1. Ti2Mn4Ga3 (C2/m): r2SCAN elastic shear modulus 59.2 GPa, tensile modulus 146 GPa, Poisson's ratio σ 0.23, crystallographic density D$_{x}$ 6.48 g cm⁻³, K 90.7 GPa, universal anisotropy index A^U 1.8